Simulation summary

Formula, Space group, Theory, Energy of formation [eV per atom]
ZrTiPd, P4/mmm, HSE06, -0.5
Pd3Cu, Pmm2, PET-OMAD-S (machine-learned potential), 0.0
RuPdZn2, Fm-3m, r2SCAN, -0.2
Hg3Al3S3IBr2, P31m, PBEsol, -0.7